Simulation summary

cubic copper (space group Fm-3m, cubic), pair of substitutional aluminum (replacing copper) and interstitial boron atoms, 108-site supercell, 3.17 Å apart, sharing 3 host neighbours, B beside 6 Cu
functional: r2SCAN
change in relaxation volume upon pair formation: 0.1 Å³
maximum host-atom displacement: 0.17 Å
net Bader charge of aluminum: 1.74 e
d_min(Al-Cu): 2.53 Å
off-centre shift of aluminum relative to its lattice site: 0.04 Å
net Bader charge of boron: -0.26 e